Calculated properties

trigonal ordered Hf0.5Zr0.5S0.5Se1.5 (P3m1, #156) by optB88-vdW (remark: without LO-TO splitting) => top optical phonon 310 cm⁻¹
trigonal Co3Ni4Ge4 (P3m1, #156) by PET-OMat-S (machine-learned potential) => elastic constant C44 37.37 GPa, Poisson's ratio (Hill average) 0.364, longitudinal speed of sound in a polycrystal 5.208 km/s, transverse speed of sound in a polycrystal 2.408 km/s, elastic Debye temperature 349.2 K
L12 AuCu3 (Pm-3m), +2.25% shear strain between [110] and [001] by GGA-PBEsol => mean distance to the nearest neighbour 2.617 Å, shortest distance from Cu to its first shell of neighbours 2.617 Å, longest distance from Cu to its first shell of neighbours 2.659 Å
Mg5ZnO6 (C2/m), +2% biaxial strain in the (001) plane by GGA-PBE => hole mass (harmonic mean over directions) 1.671 m_e, energy relative to the unstrained cell 7.877 meV/atom, mean in-plane stress, positive in tension 6.607 GPa
tetragonal Cs3TiF7 (P4/mbm, #127), (001) biaxial strain, ε_∥ = +2.4%, ε_⊥ = 0 by GGA-PBE => mean distance to the nearest neighbour 2.344 Å, shortest distance from Ti to its first shell of neighbours 1.893 Å, longest distance from Ti to its first shell of neighbours 1.895 Å
CsSrF3 (Pm-3m) by GGA-PBE => mean electron mass 0.46 electron masses
hexagonal MnMoN2 (P-6m2, #187), (11-20) biaxial strain, ε_∥ = +2%, ε_⊥ = 0 by SevenNet-l3i5 (machine-learned potential) => energy relative to the unstrained cell 14.83 meV/atom, mean in-plane stress, positive in tension 11.47 GPa
Sr2CaMn4O8 (Cmmm) by PBE+U => volume 14.2 Å³ per atom
orthorhombic ordered MgS0.2Se0.4Te0.4 (Imm2, #44) by GGA-PBEsol (remark: doubtful) => hole mass (harmonic mean over directions) 0.751 m_e
HfTiCoSi2 (I-4m2) by PET-OMat-S (machine-learned potential) (remark: without LO-TO splitting) => top optical phonon 507 cm⁻¹
tetragonal ordered In0.5Al0.5Sb (P-4m2, #115) by GGA-PBEsol => energy of formation -0.08 eV per atom
orthorhombic SnZr2N4 (Imma, #74) by PET-MAD-S 1.6 (machine-learned potential) => shear modulus (Hill average) 88.68 GPa, Young's modulus (Hill average) 233.2 GPa, Poisson's ratio (Hill average) 0.315, longitudinal speed of sound in a polycrystal 7.217 km/s, transverse speed of sound in a polycrystal 3.750 km/s, elastic Debye temperature 525.6 K
BaPbTi2O6 (Pmm2), +3% biaxial strain in the (100) plane by AM05 (remark: doubtful: it relaxed to a cell whose proportions differ from the given one's by over 8%) => volume 13.4 Å³ per atom
cubic Pb2HfNbO6 (Fm-3m, #225) by GGA-PBEsol => density 9.605 g/cm³, mean distance to the nearest neighbour 2.187 Å, lattice constant a 8.146 Å, mean distance from the Nb site to its 6 nearest neighbours 2.006 Å
cubic zinc oxide (ZnO) (F-43m, #216) by rigid-ion Morse (force field) => bulk modulus 152 GPa [expt.: ZnO (P63mc): bulk modulus 144 GPa]
TaNbN2 (P-6), -2.4% biaxial strain in the (0001) plane, other dimensions held by GGA-PBEsol (remark: doubtful) => energy relative to the unstrained cell 32.31 meV/atom